Simulation summary

* low-density a-InGaZnO<sub>4</sub> model with ρ = 5.53 g·cm⁻³, O atom (bonded to 2 In, 1 Ga and 1 Zn at 1.91 to 2.31 Å), quenched structure 5, no defects: HSE06 on r2SCAN geometries (remark: such values missed their lab check; a learned potential made the glass) quadrupole coupling C_Q of ¹⁷O 1.90 MHz